{"formula": "Ga3Ni5Pb2", "sg": "Cmcm, No. 63", "xc": "PBE", "magnetization M [μB per atom]": 0.0}
{"formula": "MoReSe8W2", "sg": "P3m1, No. 156", "case": "-2.25% biaxial strain in the (10-10) plane", "xc": "PBE+D3(BJ)", "magnetization M [μB per atom]": 0.0}
{"formula": "Co3Ir", "sg": "P-6m2, No. 187", "case": "+2% biaxial strain in the (0001) plane, other dimensions held", "xc": "PBEsol", "mean nearest-neighbor separation [angstrom]": 2.485, "shortest bond length from Co to its first coordination sphere [angstrom]": 2.449, "maximum distance from Co to its first-shell neighbors [angstrom]": 2.633}
{"formula": "Nb2AsP", "sg": "Imm2", "xc": "PBEsol", "cell volume per atom [A^3/atom]": 16}